Q: What does DFT-LDA give for ordered GeS0.5Se0.25Te0.25 (Pm)?
A: The V/N is 21.4 A^3/atom.

Q: What does DFT (PBEsol) give for Ge3N4 (P31c) (-0.8% biaxial strain in the (0001) plane)?
A: The out-of-plane strain ε_⊥ for the (0001) orientation is 0.536 %.

Task: estimate the PET-OMat-S (machine-learned potential) result for ordered Mg0.5Hg0.5Te0.25Se0.75 (R3m).
Answer: lowest zone-center optical phonon frequency (negative if imaginary) 18.45 cm-1

Q: What does DFT (PBEsol) give for O6Pb2SnTi (I4mm)?
A: The lowest zone-center optical phonon frequency (negative if imaginary) is -68.87 cm-1.